Compound  Symmetry  Case  Functional  Remark  Te-Si bond length (4 nearest Si atoms) [Å]
diamond cubic Si  Fd-3m  Te on Si's site, neutral  GGA-PBEsol  rough, as its electronic state depends on the k-points  2.66